Calculated properties

an intermediate of the gas-phase ligand exchange CuI + AlH3 → CuH + AlH2I, singlet, with both the old and the new bonds by ωB97X-D3(BJ) => entropy change from the isolated reactants at 298 K and 1 bar -128.9 J/(mol K), bond length d_Cu–Al of the additional bond between the two reacting species 2.44 Å, Mayer bond order of the additional Cu–Al bond between the two reactants 0.38, Hirshfeld group charge Q of the atoms originating from the first reactant 0.21 e
gas-phase adduct of Mo(CO)5 with HCl preceding oxidative addition to form MoHCl(CO)5, singlet spin state by ωB97X-D3(BJ) => entropy change from the isolated reactants at 298 K and 1 bar -109.7 J/(mol K), Hirshfeld group charge Q of the atoms originating from the first reactant -0.19 e
CH3CH2OH···Si(OH)(OSiH3)3 reactant complex on the gas-phase pathway to H2O + Si(OSiH3)3(OCH2CH3), singlet; second reactant: a molecular model of a lone silanol; surface modeled: silica by ωB97X-D3(BJ) => entropy change from the isolated reactants at 298 K and 1 bar -176.3 J/(mol K), Hirshfeld group charge Q of the atoms originating from the first reactant 0.12 e
the reactant complex of the gas-phase oxidative addition Co(CO)2(NO) + Si2H6 → Co(SiH3)2(CO)2(NO), singlet by ωB97X-D3(BJ) (remark: spin-contaminated) => entropy change from the isolated reactants at 298 K and 1 bar -163.3 J/(mol K), bond length d_Co–H of the additional bond between the two reacting species 1.65 Å, Mayer bond order of the additional Co–H bond between the two reactants 0.33, Hirshfeld group charge Q of the atoms originating from the first reactant -0.03 e, magnitude of the net spin population on the first reactant's atoms 0.00
product complex of the gas-phase ligand exchange ScCp3 + Al(CH3)3 → Sc(CH3)Cp2 + Al(CH3)2Cp, singlet spin state by ωB97X-D3(BJ) => entropy change from the isolated reactants at 298 K and 1 bar -193.9 J/(mol K), bond length d_Sc–Al of the additional bond between the two reacting species 2.84 Å, Mayer bond order of the additional Sc–Al bond between the two reactants 0.19, bond length d_Sc–C of the additional bond between the two reacting species 2.45 Å, Mayer bond order of the additional Sc–C bond between the two reactants 0.52, bond length d_Sc–H of the additional bond between the two reacting species 2.23 Å
reactant complex of the gas-phase reaction Hf(CH3O)(MeCp)2(CH3) + SiH3NHSiH3 → Hf(N(SiH3)2)(CH3O)(MeCp)(CH3) + MeCpH, singlet; second reactant: a molecular model of an imide bridge; surface modeled: silicon nitride; MeCpH: 1-methylcyclopentadiene by ωB97X-D3(BJ) => entropy change from the isolated reactants at 298 K and 1 bar -179.8 J/(mol K), Hirshfeld group charge Q of the atoms originating from the first reactant 0.10 e
intermediate of the gas-phase ligand exchange Ir(acac)(cod) + BH3 → IrH(cod) + BH2OC(CH3)(CHC(CH3)(O)), singlet, with both the old and the new bonds; acac: acetylacetonate, cod: 1,5-cyclooctadiene by ωB97X-D3(BJ) => entropy change from the isolated reactants at 298 K and 1 bar -153.5 J/(mol K), bond length d_Ir–B of the additional bond between the two reacting species 2.24 Å, Mayer bond order of the additional Ir–B bond between the two reactants 0.26, bond length d_Ir–H of the additional bond between the two reacting species 1.87 Å, Mayer bond order of the additional Ir–H bond between the two reactants 0.26, Hirshfeld group charge Q of the atoms originating from the first reactant 0.16 e
product complex of the gas-phase ligand exchange Ir(C2H4)2Cp + Al(CH3)3 → Ir(C2H4)2(CH3) + Al(CH3)2Cp, singlet spin state by ωB97X-D3(BJ) => entropy change from the isolated reactants at 298 K and 1 bar -199.2 J/(mol K), bond length d_Ir–Al of the additional bond between the two reacting species 2.44 Å, Mayer bond order of the additional Ir–Al bond between the two reactants 0.60, bond length d_C–Al of the additional bond between the two reacting species 2.77 Å, Mayer bond order of the additional C–Al bond between the two reactants 0.17, Hirshfeld group charge Q of the atoms originating from the first reactant 0.15 e
intermediate in the gas-phase ligand metathesis AlH(CH3)2 + AlCl3 → AlH(CH3)Cl + Al(CH3)Cl2, singlet state, after bond formation but before bond cleavage by ωB97X-D3(BJ) => entropy change from the isolated reactants at 298 K and 1 bar -178.6 J/(mol K), bond length d_Al–Al of the additional intermolecular bond between the reactants 2.76 Å, aluminum–aluminum Mayer bond order for the additional bond joining the two reactants 0.16, Hirshfeld group charge Q of the atoms originating from the first reactant 0.09 e
the product complex of the gas-phase ligand exchange SiBr4 + AlCl3 → SiBr3Cl + AlBrCl2, singlet by ωB97X-D3(BJ) => entropy change from the isolated reactants at 298 K and 1 bar -145.6 J/(mol K), bond length d_Br–Al of the additional bond between the two reacting species 2.62 Å, Mayer bond order of the additional Br–Al bond between the two reactants 0.42, Hirshfeld group charge Q of the atoms originating from the first reactant 0.12 e
reactant complex of the gas-phase reaction Ru(EtCp)(dmpd) + C6H5OH → Ru(OC6H5)(EtCp) + Hdmpd, singlet; second reactant: a molecular model of a phenolic hydroxyl; surface modeled: an oxidised carbon mask, or a resist; Hdmpd: 2,4-dimethyl-1,3-pentadiene, dmpd: 2,4-dimethylpentadienyl by ωB97X-D3(BJ) => entropy change from the isolated reactants at 298 K and 1 bar -180.4 J/(mol K), Hirshfeld group charge Q of the atoms originating from the first reactant 0.07 e
gas-phase adduct of Ru(C6H6) with H2O preceding oxidative addition to form RuH(C6H6)(OH), S = 1 by ωB97X-D3(BJ) (ωB97X-V for some structures) => entropy change from the isolated reactants at 298 K and 1 bar -97.1 J/(mol K)
pre-reaction adduct of Ru(C6H6) and Si(OH)4 on the gas-phase pathway to RuH(OSi(OH)3)(C6H6), triplet; second reactant: a molecular model of a silanol, in a model with no Si-H; surface modeled: silica by ωB97X-D3(BJ) (ωB97X-V for some structures) => entropy change from the isolated reactants at 298 K and 1 bar -155.5 J/(mol K)
intermediate in the gas-phase ligand metathesis NbCl5 + Al(C2H5)3 → Nb(C2H5)Cl4 + Al(C2H5)2Cl, singlet state, after bond formation but before bond cleavage by ωB97X-D3(BJ) => entropy change from the isolated reactants at 298 K and 1 bar -203.7 J/(mol K), bond length d_Nb–H of the additional bond between the two reacting species 2.17 Å, Mayer bond order of the additional Nb–H bond between the two reactants 0.15, Hirshfeld group charge Q of the atoms originating from the first reactant 0.05 e
gas-phase pre-insertion complex of MoCl5 and SiF2 leading to Mo(SiClF2)Cl4, in the doublet electronic state by ωB97X-D3(BJ) => entropy change from the isolated reactants at 298 K and 1 bar -166.7 J/(mol K), bond length d_Mo–F of the additional bond between the two reacting species 2.23 Å, Mayer bond order of the additional Mo–F bond between the two reactants 0.26, Hirshfeld group charge Q of the atoms originating from the first reactant 0.11 e, Nα − Nβ on the first reactant fragment 0.98
reactant complex of the gas-phase reaction Hf(CH3)2Cp2 + Si(O)(OSiH3)2 → Hf(OSi(OSiH3)2(cyclo[CHCHCHCHCH]))(CH3)2Cp, singlet; second reactant: a molecular model of a silanone, which is an Si=O; surface modeled: silica by ωB97X-D3(BJ) => entropy change from the isolated reactants at 298 K and 1 bar -184.4 J/(mol K), Hirshfeld group charge Q of the atoms originating from the first reactant 0.33 e
the reactant complex of the gas-phase oxidative addition Ir(MeCp) + H2O → IrH(MeCp)(OH), triplet by ωB97X-D3(BJ) => entropy change from the isolated reactants at 298 K and 1 bar -132.9 J/(mol K), Hirshfeld group charge Q of the atoms originating from the first reactant -0.23 e, Nα − Nβ on the first reactant fragment 1.94
Al(CH3)3···cyclo[OSiH2OSiH2OSiH2] reactant complex leading to Al(OSiH2OSiH2OSiH2CH3)(CH3)2 in the gas phase, singlet; second reactant: a molecular model of a siloxane ring of three Si; surface modeled: silica by ωB97X-D3(BJ) => entropy change from the isolated reactants at 298 K and 1 bar -168.1 J/(mol K), Hirshfeld group charge Q of the atoms originating from the first reactant -0.21 e
post-reactive complex for AlH(CH3)2 + Al(C2H5)3 → Al(C2H5)(CH3)2 + AlH(C2H5)2 (ligand exchange, gas phase), singlet spin state by ωB97X-D3(BJ) => entropy change from the isolated reactants at 298 K and 1 bar -193.8 J/(mol K), bond length d_Al–Al of the additional intermolecular bond between the reactants 2.57 Å, aluminum–aluminum Mayer bond order for the additional bond joining the two reactants 0.26, bond length d_C–Al of the additional bond between the two reacting species 2.13 Å, Mayer bond order of the additional C–Al bond between the two reactants 0.60, Hirshfeld group charge Q of the atoms originating from the first reactant 0.10 e
the reactant complex of the gas-phase ligand exchange MoCp(CO)2(NO) + AlCl3 → MoCl(CO)2(NO) + AlCpCl2, singlet by ωB97X-D3(BJ) => entropy change from the isolated reactants at 298 K and 1 bar -180.8 J/(mol K), bond length d_O–Al of the additional bond between the two reacting species 1.96 Å, Mayer bond order of the additional O–Al bond between the two reactants 0.51, Hirshfeld group charge Q of the atoms originating from the first reactant 0.28 e
reactant complex (RC) for the ligand-exchange reaction Al(CH3)2Cl + AlH3 → AlH(CH3)Cl + AlH2(CH3) in the gas phase, singlet spin state by ωB97X-D3(BJ) => entropy change from the isolated reactants at 298 K and 1 bar -154.7 J/(mol K), bond length d_Al–Al of the additional intermolecular bond between the reactants 2.81 Å, aluminum–aluminum Mayer bond order for the additional bond joining the two reactants 0.19, bond length d_Cl–Al of the additional bond between the two reacting species 2.28 Å, Mayer bond order of the additional Cl–Al bond between the two reactants 0.66, Hirshfeld group charge Q of the atoms originating from the first reactant 0.05 e
exit-channel complex of the gas-phase WBr5 + Si2H6 → W(SiH3)Br4 + SiH3Br silylation, in the doublet electronic state by ωB97X-D3(BJ) => entropy change from the isolated reactants at 298 K and 1 bar -160.7 J/(mol K), bond length d_W–H of the additional bond between the two reacting species 1.89 Å, Mayer bond order of the additional W–H bond between the two reactants 0.41, bond length d_Br–Si of the additional bond between the two reacting species 2.73 Å, Mayer bond order of the additional Br–Si bond between the two reactants 0.35, Hirshfeld group charge Q of the atoms originating from the first reactant -0.17 e
product complex for the gas-phase abstraction reaction PtCl2(CO)2 + H → PtCl(CO)2 + HCl, in the doublet electronic state by ωB97X-D3(BJ) => entropy change from the isolated reactants at 298 K and 1 bar -47.0 J/(mol K), Hirshfeld group charge Q of the atoms originating from the first reactant -0.10 e, Nα − Nβ on the first reactant fragment 1.00
the reactant complex of the gas-phase reaction Si(CH3)3(N(CH3)2) + Si(OH)(NH2)3 → Si(CH3)3(OSi(NH2)3) + HN(CH3)2, singlet; second reactant: a molecular model of a silanol on nitride; surface modeled: silicon nitride by ωB97X-D3(BJ) => entropy change from the isolated reactants at 298 K and 1 bar -183.2 J/(mol K), Hirshfeld group charge Q of the atoms originating from the first reactant 0.09 e